[PBEsol] tetragonal VCrGa₂ [I4/mmm, No. 139]: computed bandgap = 0.00 eV